Simulation summary

Task: estimate the PBEsol on HSE06 geometries result for the (Cl(C)–Hᵢ) defect complex in 4H-SiC (space group #186) (4H polytype, charge +1, spin 1/2, on the quasi-cubic site of C, about C1 symmetry, nucleus: C with 4 Si at 1.83 to 1.90 Å, 1.83 Å from the atom with the most spin).
Answer: isotropic ¹³C hyperfine coupling constant 32.0 MHz, dipolar ¹³C hyperfine coupling constant T (A∥ = a_iso + 2T) 1.51 MHz and integrated spin magnetization in the atom's Voronoi volume 0.030 electrons